Task: estimate the DFT-r2SCAN result for Sn2SiGe5 (P3m1, #156).
Answer: energy relative to the composition-weighted average of SnGe3 and SnSi3 in their P3m1 forms 1.538 meV atom⁻¹